| Crystal | Space group | Case | Method | Remark | Result |
|---|---|---|---|---|---|
| ordered WSi1.5Ge0.5(010) | #38 | thickness t = 4.6 Å | PW91 | doubtful | electronic density of states near the Fermi level (within about 0.2 eV) 0.764 states/eV per atom |
| NiCu3 | C2/m | - | LDA | - | electronic density of states near the Fermi level (within about 0.2 eV) 0.506 states/eV per atom; average Fermi velocity 5.156 10⁵ m/s |
| intermetallic CoPt(001) | #10 | thickness t = 12.9 Å | GGA-PBEsol | - | electronic density of states near the Fermi level (within about 0.2 eV) 1.141 states/eV per atom; spin polarization near E_F -59.19 %; maximum local spin moment 1.912 Bohr magnetons |
| delta′-NbN | #194 | - | optB88-vdW | - | electronic density of states near the Fermi level (within about 0.2 eV) 0.203 states/eV per atom; average Fermi velocity 4.457 10⁵ m/s |
| TiSi | - | (100) film, about 7 Å thick, with Nb for the outermost Ti | GGA-PBEsol | - | electronic density of states near the Fermi level (within about 0.2 eV) 0.656 states/eV per atom |
| intermetallic Al3Ni(111) | #221 | thickness t = 13.3 Å | r2SCAN+rVV10 | doubtful | electronic density of states near the Fermi level (within about 0.2 eV) 0.354 states/eV per atom |
| hexagonal Ti3Sn(0001) | - | thickness t = 4.7 Å | GGA-PBEsol | - | electronic density of states near the Fermi level (within about 0.2 eV) 1.986 states/eV per atom |
| fluorite-type PtAl2 | Fm-3m | (110) surface, 4.2 Å film | rSCAN | - | electronic density of states near the Fermi level (within about 0.2 eV) 0.770 states/eV per atom |
| strontium nitride SrN2 | #139 | (110) surface, thickness t = 13.6 Å | LDA | - | electronic density of states near the Fermi level (within about 0.2 eV) 0.522 states/eV per atom |
| HfTiC2 | P4/mmm | - | GGA-PBE | - | electronic density of states near the Fermi level (within about 0.2 eV) 0.148 states/eV per atom |
| intermetallic InBi(100) | #129 | thickness t = 12.4 Å | GGA-PBEsol | doubtful | electronic density of states near the Fermi level (within about 0.2 eV) 0.569 states/eV per atom |
| rock salt TiN(001) | #225 | thickness t = 6.4 Å | GGA-PBEsol | - | electronic density of states near the Fermi level (within about 0.2 eV) 0.393 states/eV per atom |
| NiSi | - | (001) film, about 8 Å thick, with Ge for the outermost Si | LDA | doubtful | electronic density of states near the Fermi level (within about 0.2 eV) 0.401 states/eV per atom |
| B1 C2 Sc2 | #139 | - | LDA | - | electronic density of states near the Fermi level (within about 0.2 eV) 0.385 states/eV per atom |
| intermetallic CuSn4(110) | #68 | thickness t = 11.1 Å | GGA-PBEsol | - | electronic density of states near the Fermi level (within about 0.2 eV) 0.466 states/eV per atom |
| Si2CGe | Cm | - | GGA-PBEsol | - | electronic density of states near the Fermi level (within about 0.2 eV) 0.127 states/eV per atom |
| intermetallic AgAuCuSn(11-20) | #156 | thickness t = 4.2 Å | r²SCAN | doubtful: the k-mesh, or the interpolation on it, may be too coarse | electronic density of states near the Fermi level (within about 0.2 eV) 0.336 states/eV per atom |
| Sr | - | (10-10) film, ~11 Å thick, outermost Sr replaced by Pb | GGA-PBEsol | doubtful: the average over energy may be far from the value at the Fermi level itself, and can even change the other way | electronic density of states near the Fermi level (within about 0.2 eV) 1.128 states/eV per atom |
| Ni3In2Sb2 | Cm | (010) surface, 6.1 Å film | GGA-PBE | - | electronic density of states near the Fermi level (within about 0.2 eV) 0.611 states/eV per atom |
| intermetallic Zn2Al3 | #71 | - | GGA-PBEsol | - | electronic density of states near the Fermi level (within about 0.2 eV) 0.361 states/eV per atom |
| intermetallic PdNiGaAl | #99 | - | GGA-PBE | - | electronic density of states near the Fermi level (within about 0.2 eV) 0.361 states/eV per atom; average Fermi velocity 8.115 10⁵ m/s |
| Ge2 Pb1 Sn3(010) | #44 | thickness t = 20.1 Å | GGA-PBEsol | - | electronic density of states near the Fermi level (within about 0.2 eV) 0.233 states/eV per atom |
| intermetallic CoAg2Cu(110) | #99 | thickness t = 3.8 Å | GGA-PBEsol | - | electronic density of states near the Fermi level (within about 0.2 eV) 0.631 states/eV per atom; spin polarization near E_F -61.61 %; maximum local spin moment 1.834 Bohr magnetons |
| intermetallic Fe2RhCo(001) | #63 | thickness t = 8.3 Å | LDA (VWN) | - | electronic density of states near the Fermi level (within about 0.2 eV) 0.844 states/eV per atom; spin polarization near E_F -60.80 %; maximum local spin moment 2.998 Bohr magnetons |